First-principles data

Compound & Symmetry & Case & Theory & Cell volume per atom [Å^3/atom] \\
\hline
Al$_{2}$B$_{3}$N$_{5}$ & Imm2 & +2% biaxial strain parallel to (001) & TM & 7.7 \\
Ga$_{3}$Al$_{2}$N$_{5}$ & I$\bar{4}$m2 & under 2 GPa & GGA-PBEsol & 10.9 \\